First-principles data

Crystal & Symmetry & System & Method & Remark & Result \\
\hline
InGa$_{3}$Al$_{2}$N$_{6}$ & No. 21 & biaxially strained by -2% in the (001) plane & DFT-r2SCAN & without LO-TO splitting & maximum zone-center phonon frequency (no LO-TO splitting) 741 cm-1 \\
Co$_{2}$O$_{3}$ & No. 206 & - & DFT-PBEsol & - & G$_{Hill}$ 122.5 GPa; VRH Young's modulus 317.6 GPa; second-order elastic constant C$_{11}$ 407.1 GPa; second-order elastic constant C$_{12}$ 186.1 GPa; second-order elastic constant C$_{44}$ 131.2 GPa \\
YCuAl$_{4}$Ge$_{2}$ & No. 166 & - & DFT-r2SCAN & - & second-order elastic constant C$_{33}$ 171.8 GPa; second-order elastic constant C$_{44}$ 63.15 GPa; isotropic Poisson ratio (VRH) 0.217; longitudinal acoustic velocity (polycrystalline average) 6.220 km/s; shear sound speed (polycrystalline) 3.739 km/s; Debye characteristic temperature from elastic data 463.4 K \\
Cu$_{4}$Sn$_{2}$Te$_{5}$S & No. 8 & - & rev-vdW-DF2 & - & density of electronic states g(E) within roughly 0.4 eV on either side of the Fermi level 0.607 states/eV per atom \\